TaO₂ [#14], (010) slab, slab thickness = 9.6 Å | r²SCAN | E_surf 1.31 J m-2
Zn₂Ca₃Sr [#99] | PBEsol (remark: without LO-TO splitting) | highest optical phonon frequency at Γ 173 cm-1
R-phase FeBiO₃, platinum-on-bismuth substitution, site fraction 1/8 | optB86b-vdW | total spin moment per cell 0.998 μ_B | largest atomic spin magnetic moment 3.635 μ_B
SrPtZn [P4/nmm], (100) surface, 10.8 Å film | vdW-DF-cx | work function Φ 3.16 eV
Mo₃TiS₂Se₆ [#8] | GFN1-xTB (tight binding) (remark: doubtful: it relaxed to a cell whose proportions differ from the given one's by over 8%) | electronic density of states near the Fermi level (within about 0.4 eV) 0.444 states/eV per atom
SnBaS₃ [#62], (010) slab, slab thickness = 5.9 Å | HSEsol | CBM depth below vacuum 3.41 eV
InAu₂AgSb₂ [#115], neutral missing indium atom, 24-atom simulation cell | PBEsol | electronic density of states near the Fermi level (within about 0.4 eV) 0.367 states/eV per atom
Al₂SeS₂ [#9] | r²SCAN | conduction-band effective mass 0.40 m_0
Al₂Sc₆CN [#139], cobalt-on-aluminum substitution, site fraction 1/6 | PBEsol | electronic density of states near the Fermi level (within about 0.4 eV) 0.573 states/eV per atom | spin polarisation of the electronic states near the Fermi level -7.79 % | total spin moment per cell 1.196 μ_B | largest atomic spin magnetic moment 1.334 μ_B
YLa₅Sb₆ [#12], (010) slab, slab thickness = 6.8 Å | r²SCAN | calculated band gap 0.00 eV
La₂SrP [#160] | PBEsol | E_form -0.71 eV/atom
Nb4N5 [I4/m], Ag substituting for Nb, 1 in 16 | r2SCAN+SOC | electronic density of states near the Fermi level (within about 0.4 eV) 0.176 states/eV per atom